DFT results

Si(100)-(2×1), with one H on each dimer atom, band of the bend of SiH bonded to three Si (6 modes per cell) at the reacting site before the step Si-H* + Hf(NEtMe)4 → Si-Hf(NEtMe)3* + HNEtMe, 1.2 nm² cell | PBEsol (remark: not checked against measurements) | infrared intensity (per cell, field normal to the surface): 0.6 km/mol
CH3CH adsorbed on Si-terminated ZrSi2(021) (axes c < a < b) | rev-vdW-DF2 | net Bader charge on the adsorbate: -1.04 e | work function change on adsorption (one adsorbate per 0.92 nm²): -0.24 eV | highest harmonic wavenumber of the adsorbate: 2986 cm-1
loss of one H atom from adsorbed CHNH2 to the surface, forming CNH2* and H*, on Si-terminated NiSi2(111) | RPBE//rev-vdW-DF2 (remark: not checked against measurements) | reaction energy (each species adsorbed separately): 0.71 eV
Si adatom on a freestanding 2H-WS2 monolayer | rev-vdW-DF2 (remark: such values missed their lab check) | transition level above valence band (0/-1): 2.12 eV | transition level below conduction band (0/-1): -0.26 eV | transition level relative to the vacuum level (0/-1): -3.81 eV